## gaseous V(SMe)4⁻, triplet, anion of: tetrakis(methanethiolato)vanadium
ωB97X-D3(BJ) results
V-S distance (center to ligand): 2.301 Å
smallest S-V-S angle: 107 degrees
largest S-V-S angle: 113 degrees